First-principles data

According to PBEsol, CaLaZnTaO6 (space group Cm) (remark: doubtful) has an average electron effective mass of 1.32 mₑ. According to OFR2, Ba4O3Te (space group Pm-3m) has an average electron effective mass of 0.44 mₑ. At the PBEsol+D3(BJ) level, Cd3SbCl3 (space group Pm) shows an average electron effective mass of 0.16 mₑ. According to LDA, Cl2PZn2 (space group C2/m) has an average electron effective mass of 0.36 mₑ. According to r2SCAN, Al3As2Sb (space group Imm2) has an average electron effective mass of 0.33 mₑ. According to TASK, ordered Cd0.25Hg0.25Zn0.5Se (space group Cm) has an average electron effective mass of 0.13 mₑ. At the mBJ level, C2CsGaS6 (space group R-3) shows an average electron effective mass of 0.91 mₑ. At the PBEsol level, La4Se3SF4 (space group Fmm2) shows an average electron effective mass of 0.35 mₑ. According to mBJ, BMg3N3 (space group P4/mmm) has an average electron effective mass of 0.37 mₑ. At the SCAN+rVV10 level, Al2InNP2 (space group Imm2) shows an average electron effective mass of 0.19 mₑ. According to r2SCAN, Ca2NaO5Ta (space group Immm) has an average electron effective mass of 1.60 mₑ. According to r2SCAN+D3(BJ)-ATM, CaO8P2Sn (space group C2/m) has an average electron effective mass of 0.66 mₑ. According to r2SCAN+rVV10, InMgS4SnTl (space group I222) has an average electron effective mass of 0.32 mₑ. According to LDA, Cs2InScTe4 (space group C2) has an average electron effective mass of 0.47 mₑ. According to LDA, AgAlGeS2Se2 (space group C2) has an average electron effective mass of 0.54 mₑ. At the HSE06 level, GaGeKS4 (space group I-4) shows an average electron effective mass of 0.50 mₑ. According to PBEsol+D3, SOCl2 (space group P21/m) (remark: doubtful: it relaxed to a cell whose proportions differ from the given one's by over 8%) has an average electron effective mass of 4.80 mₑ. According to PBEsol, AgCl6IrRb2 (space group P-3m1) has an average electron effective mass of 1.19 mₑ. At the HSE06 level, O3PtSr (space group Cmcm) (remark: doubtful) shows an average electron effective mass of 1.08 mₑ. According to PBEsol, Na2BaS2 (space group P-3m1) has an average electron effective mass of 0.28 mₑ. According to r2SCAN, F2Mn2OSe2Sr2 (space group I4/mmm) has an average electron effective mass of 0.83 mₑ. According to MVS, KHBrI (space group Pm) has an average electron effective mass of 0.42 mₑ. According to r2SCAN+D4, AsInSeZn (space group R3m) has an average electron effective mass of 0.06 mₑ. At the HSE06+D3(BJ) level, Br3Cl3Na2Th (space group P31m) (remark: doubtful) shows an average electron effective mass of 1.50 mₑ.